{"formula": "Zr3CoGe2", "sg": "Pnma", "xc": "PET-OMat-S (machine-learned potential)", "bulk elastic modulus [GPa]": 126}